According to HSE06 on r2SCAN geometries, an In atom (bonded to 5 O; 3.75 Å from the defect) at an O vacancy (charge 0; the missing O was bonded to 2 In and 1 Ga; nearest metals Ga at 1.7 Å, In at 1.9 Å, In at 2.7 Å, In at 3.5 Å and In at 3.6 Å) in amorphous InGaZnO4 (a-InGaZnO4) (remark: such values missed their lab check, which had only other elements; a learned potential made the glass) has a quadrupole coupling C_Q of ¹¹⁵In of -184 MHz.